DFT results

BN [#216], B primary knock-on atom (PKA), primary knock-on atom with 4 bonds to N, given 35.7 eV of kinetic energy roughly 3° from [100], 53° from head-on with a bonded neighbor, aimed 0.2 Å wide of the B atom 3.6 Å ahead, one 184-atom simulation at 0 K; r2SCAN molecular dynamics; PKA displacement at t = 22.55 fs 2.82 Å; PKA displacement at t = 34.87 fs 2.92 Å; PKA displacement at t = 51.11 fs 3.75 Å; PKA displacement at t = 77.44 fs 3.20 Å; PKA displacement at t = 115.86 fs 3.49 Å; PKA displacement at t = 172.32 fs 3.31 Å
GaN [#186], N primary knock-on atom (PKA), wurtzite phase, primary knock-on atom with 4 Ga nearest neighbors, 192-atom simulation cell, T = 0 K, initial velocity ~3° from antiparallel to the vector to one of them, 68° from the vector to a nearest neighbor and 107° from the c-axis, aimed 1.4 Å wide of the N atom 4.3 Å ahead, one 17.2 eV recoil event; r2SCAN molecular dynamics; PKA displacement at t = 26.07 fs 2.88 Å; PKA displacement at t = 39.26 fs 3.62 Å; PKA displacement at t = 58.87 fs 4.43 Å; PKA displacement at t = 86.38 fs 4.64 Å; PKA displacement at t = 132.28 fs 4.71 Å; PKA displacement at t = 196.45 fs 4.51 Å
Sb2Te3, Te primary knock-on atom (PKA), tetradymite structure, primary knock-on with 3 Sb bonds, 140 atoms at 0 K, r2SCAN+rVV10 cell, initial momentum along [-1 0.34 0.66 -0.45], 100° from the nearest bonded neighbour, 1.7 Å impact parameter on the Te atom 3.5 Å ahead, recoil energy 17.2 eV, single run; r2SCAN molecular dynamics; PKA displacement at t = 881.63 fs 2.22 Å
InGaZnO4, recoiling O atom, layered, Ga/Zn-ordered structure, axes b < a < c, bonded to 1 Ga and 3 In, 182-atom cell at 0 K, kicked about 3° off [010], 43° from pointing at a bonded neighbour, on a line that passes 0.2 Å from the O atom 3.3 Å ahead, one trajectory after a recoil of 15.7 eV; r2SCAN molecular dynamics (remark: may be off, as a trajectory didn't conserve energy well); PKA displacement at t = 312.19 fs 3.67 Å
WSe2, Se primary knock-on atom (PKA), 2H stacking, CN = 3 (W), 150-atom cell, 0 K, cell parameters from r2SCAN+rVV10, launched about 3° from a bond line but away from the bonded atom, 98° off the nearest bond, 133° to c, miss distance 2.3 Å from the Se atom 3.0 Å in front, one MD trajectory, 10.9 eV PKA; r2SCAN molecular dynamics; PKA displacement at t = 61.47 fs 2.37 Å; PKA displacement at t = 95.54 fs 2.98 Å; PKA displacement at t = 140.54 fs 3.19 Å; PKA displacement at t = 208.04 fs 3.78 Å; PKA displacement at t = 313.04 fs 4.71 Å; PKA displacement at t = 463.04 fs 5.28 Å
AlSb [#216], Al primary knock-on atom (PKA), PKA coordinated by 4 Sb, 144-atom supercell, 0 K, recoil direction [-1 0.15 0.55], 46° from the direction to a bonded neighbor, impact parameter 1.2 Å with the Sb atom 5.0 Å ahead, single trajectory, PKA energy 20.6 eV; r2SCAN molecular dynamics; PKA displacement at t = 36.29 fs 3.57 Å; PKA displacement at t = 54.05 fs 3.55 Å; PKA displacement at t = 82.38 fs 3.28 Å; PKA displacement at t = 122.63 fs 2.59 Å; PKA displacement at t = 182.13 fs 2.77 Å; PKA displacement at t = 274.01 fs 3.85 Å
WS2, recoiling S atom, 2H polytype, bonded to 3 W, 150-atom cell at 0 K, at r2SCAN+rVV10's lattice, kicked along [-0.11 -0.89 1 -0.55], 104° from pointing at a bonded neighbour, on a line that passes 1.1 Å from the S atom 4.7 Å ahead, one trajectory after a recoil of 15.7 eV; r2SCAN molecular dynamics; PKA displacement at t = 40.21 fs 2.99 Å; PKA displacement at t = 58.05 fs 3.45 Å; PKA displacement at t = 88.18 fs 3.77 Å; PKA displacement at t = 131.73 fs 4.87 Å; PKA displacement at t = 201.05 fs 5.33 Å; PKA displacement at t = 294.48 fs 5.26 Å
Si3N4, N primary knock-on atom (PKA), β-Si3N4, site on a 3-fold axis, CN = 3 (Si), 182 atoms, T = 0 K, recoil along the Miller–Bravais direction [-0.96 1 -0.04 0.97], 15° from the closest bond vector, passing 0.5 Å from the Si atom 1.7 Å along the path, one MD run at E_PKA = 42.8 eV; r2SCAN molecular dynamics; PKA displacement at t = 292.66 fs 2.36 Å; PKA displacement at t = 440.45 fs 2.07 Å